Computed values

When Ge1 Pb1 S4 Se1 Sn4 Te1 (space group Cm, monoclinic) is calculated with PET-MAD-S 1.6 (machine-learned potential) (remark: doubtful: the cell and its end members may not have kept one structure), the Pb2Sn4S4TeSe–Ge2Sn4S4TeSe mixing energy (Cm endmembers as reference) is 7.055 meV atom⁻¹.